{"formula": "ordered PbSe0.25S0.75", "sg": "#221", "xc": "DFT (PBE)", "remark": "doubtful: it includes the strain energy of another functional's geometry", "mixing energy relative to PbSe and PbS in the Fm-3m structure [meV/atom]": 9.864}
{"formula": "ordered PbSe0.75S0.25", "sg": "#221", "xc": "DFT (PBE)", "remark": "doubtful: it includes the strain energy of another functional's geometry", "mixing energy relative to PbSe and PbS in the Fm-3m structure [meV/atom]": 8.595}